- Fe8Al (space group I4/mmm), neutral Al-on-Fe antisite (next to 2 Al and 12 Fe), 27-atom cell, Al-rich: DFT (LDA) (remark: doubtful: it includes the strain energy of another functional's geometry) formation energy -1.0 eV
- BiSb3Ge2O10 (space group P1): DFT (r2SCAN) formation energy -1.6 eV per atom
- Fe2Pd3Ni7 (space group Cmmm): DFT (r2SCAN) volume 12 Å³ per atom
- Y2Ni6B (111) surface (space group Fm-3m), 17.8 Å film: DFT-PBEsol surface energy 1.5 J/m²